Task: estimate the PBEsol+DMFT result for Al<sub>6</sub>Nb in C2/m.
Answer: largest screened d-shell local moment in the paramagnetic phase 0.127 Bohr magnetons, maximum equal-time d-shell moment 1.736 Bohr magnetons and ratio of the quasiparticle effective mass to the band mass 1.038